DFT results

At the DFT (LDA) level, the (11-20) surface of EuGe2-type CaSi2 in P-3m1 (3.9 Å film) shows a work function Φ of 4.37 eV.

At the DFT (PBE) level, a film with its surfaces parallel to the (100) planes of ordered Zr$_{0.5}$Ti$_{0.5}$Si (film thickness ~7 Å, plane indexed on the ordered lattice, Ta replacing the outermost Ti atoms) shows a work function Φ of 3.98 eV.

According to optB88-vdW, the (010) surface of Nb2AsP in Imm2 (5.1 Å film) has a work function Φ of 4.67 eV.

At the DFT (r2SCAN) level, the (110) surface of Ti in Fm-3m (5.7 Å film) shows a work function Φ of 3.29 eV. In experiments on Ti (P63/mmc), the work function is 4.33 eV (approximate).